Q: What does optB86b-vdW give for WSc6Sb2 (space group P-62m) (remark: doubtful: it includes the strain energy of another functional's geometry)?
A: The E_f is -0.52 eV per atom.

Q: What does GAM give for MoCu7Au8 (space group I4/mmm) (middle dopant–dopant configuration)?
A: The density of states within about 0.4 eV of the Fermi energy is 0.378 states/eV per atom.

Task: estimate the r²SCAN result for the (001) surface of Cr2ZrS4 (space group C2/m) (16.2 Å film).
Answer: density of states within about 0.2 eV of the Fermi energy 0.455 states/eV per atom, spin polarization near the Fermi level 47.04 % and max. atomic spin moment m_s 3.179 μ_B

Q: What does GGA-PBEsol give for the (010) facet of BiIn4 (space group C2/m) (4.7 Å slab) (remark: doubtful)?
A: The electron work function is 4.34 eV.

Q: What does MACE-MPA-0 (machine-learned potential) give for GaCoSc2 (space group Fm-3m) (remark: not the ground state)?
A: The atomic volume is 16.9 Å3/atom.

Task: estimate the r²SCAN result for ordered CdS0.2Te0.4Se0.4 (space group C2/m).
Answer: atomic volume 24.6 Å3/atom

Q: What does r²SCAN give for the (10-10) surface of Hf6AuAs2 (space group P-62m) (6.4 Å film)?
A: The electron work function is 3.95 eV.

Task: estimate the HISS result for the neutral point defect La_Cu (4-fold site) in Al4Cu3AgLa2 (space group P-4m2) (30 atoms per supercell).
Answer: density of states within about 0.4 eV of the Fermi energy 0.393 states/eV per atom

Task: estimate the HSE result for GaAl5Si6P6 (space group Cm).
Answer: E_f -0.42 eV per atom

Task: estimate the r²SCAN result for Cu2SiSe4 (space group I-42m).
Answer: a-axis length 5.437 Å, unit-cell parameter c 10.46 Å, ρ_calc 5.060 g/cc, ⟨d_NN⟩ 2.314 Å and minimum atomic pair distance r_min 2.292 Å

Q: What does r²SCAN give for the point defect Si_Ga (site 1 of 3) in Ga4PtIr3Sr2 (space group P-4m2) (substituted fraction x = 1/16)?
A: The a-axis length is 4.296 Å, the unit-cell parameter c is 10.30 Å, the average distance from the dopant site to its 4 nearest neighbors is 2.404 Å and the volumetric strain based on volume per atom is -0.345 %.

Task: estimate the HSEsol result for the point defect Au_Ag (site 4 of 5) in Al4CuAg5 (space group Pm) (substituted fraction x = 1/20).
Answer: density of states within about 0.4 eV of the Fermi energy 0.227 states/eV per atom

Task: estimate the GGA-PBEsol result for Ga substituting for Si in V3Si (space group C2) (1 in 8).
Answer: ΔE_sub 1.41 eV

Q: What does PET-OMat-S (machine-learned potential) give for PdCo5V4 (space group Cm)?
A: The shear sound speed (polycrystalline) is 2.717 km s⁻¹ and the θ_D from the mean sound velocity is 397.4 K.

Task: estimate the r²SCAN result for the point defect H_O (next to 1 Mo) in copper molybdate-III (space group P-1) (substituted fraction x = 1/16) (remark: not the ground state).
Answer: ΔE_sub 2.64 eV

Q: What does HISS give for BaGeP2 (space group I-42d)?
A: The computed smallest direct gap is 1.717 eV and the directionally averaged hole effective mass (harmonic mean) is 0.390 m_e.